First-principles data

(0 1 0) ordered Mg0.25Zn0.75S surface [No. 8], 3.8 Å thick / DFT (PBEsol) / IP: 6.39 eV
TiPt2S2Se4 [P-3m1], neutral S vacancy, 36-atom cell / vdW-DF-C09 / mean density of states in a window of roughly ±0.4 eV centred on EF: 0.335 states/eV per atom
La2Pd2PAsO2 [No. 99], neutral vacancy on the La sublattice (V_La) (site 1 of 2), 32-atom simulation cell / r2SCAN meta-GGA / average outward breathing displacement of the defect's nearest neighbours: 0.280 Å / maximum change in position of a host atom: 0.283 Å
GeS2 [No. 43], Sn substitutional on Ge (Sn_Ge) (site 1 of 2), 1 out of 12 / DFT-LDA / calculated widest band gap in the vicinity of the Fermi level: 2.167 eV / calculated energy of the lowest unoccupied state relative to the highest occupied state: 2.167 eV [measured: undoped GeS2 (amorphous): optical gap 3.07 eV]
AuSn3Sb [No. 14] / DFT-LDA (remark: doubtful: it includes the strain energy of another functional's geometry) / heat of formation: -0.01 eV/atom
(1 0 0) PtZn3 surface [No. 139], 5.6 Å thick / DFT (PBEsol) / WF: 4.58 eV
Re3SnS4Te4 [No. 160] / v2-sregTM / mean density of states in a window of roughly ±0.4 eV centred on EF: 0.414 states/eV per atom
Zr2Sn2FeCo [No. 90] / r2SCAN meta-GGA / magnetization M: 0.28 μB per atom